Simulation summary

r2SCAN+rVV10 run on Fe2Si (diiron silicide) (space group P-62m, No. 189), (10-10)-oriented surface, 22.2 Å thick layer finished: net magnetization = 1.5 μ_B/atom
r²SCAN run on CrRh2Te4 (space group C2/m), (110) surface, 7.5 Å film finished: net magnetization = 0.6 μ_B/atom
GGA-PBEsol run on Rb2VF2Cl4 (space group C2/m, No. 12), (110)-oriented surface, 5.6 Å thick layer finished: net magnetization = 0.1 μ_B/atom
mBEEF run on MgMnAu2 (space group P4/mmm, No. 123), (110)-oriented surface, 6.8 Å thick layer finished: net magnetization = 1.1 μ_B/atom
LDA run on MnFe3Co2 (space group Cmmm, No. 65), (010)-oriented surface, 17.9 Å thick layer finished: net magnetization = 2.0 μ_B/atom
r2SCAN+rVV10 run on CrSbS3 (chromium antimony trisulfide) (space group Pnma, No. 62), (001)-oriented surface, 6.3 Å thick layer finished: net magnetization = 0.6 μ_B/atom
GGA-PBEsol run on SmCoSb2 (space group P4/nmm, No. 129) finished: net magnetization = 1.6 μ_B/atom
PBEsol+SOC run on ordered FeGe0.5Si0.5 (space group P4/mmm, No. 123), (110)-oriented surface, 3.9 Å thick layer finished: net magnetization = 0.7 μ_B/atom